crystal, symmetry, case, functional, result
orthorhombic Cu1 Si3 Y2, No. 69, (111) facet, RPBE, adsorption energy of whole N2 in RPBE -0.20 eV
orthorhombic Ag1 In1 Mg2 Se4, No. 31, -, G0W0 from r2SCAN, "calculated excess of the least direct gap over the band gap by G0W0, before the exciton 0.00 eV"
cubic ordered Mg0.25Cd0.75S, No. 215, -, an optimally tuned hybrid with spin-orbit coupling, calculated band gap 3.35 eV
triclinic Li5 Mn9 O20 Ti1, No. 2, -, r2SCAN+U, volume 10.2 Å³/atom
monoclinic Ag2 Al2 S3 Te1, No. 5, -, r2SCAN meta-GGA, net magnetic moment 0.00 μB/atom
orthorhombic Mo1 Ti1 V2, No. 71, -, r2SCAN+rVV10, bulk modulus 166 GPa
monoclinic Te5 Ti1, No. 10, -, r2SCAN+rVV10, formation energy -0.35 eV/atom
orthorhombic Ga1 Ge1 Hf1, No. 63, (131) facet, r2SCAN+rVV10, work function 4.11 eV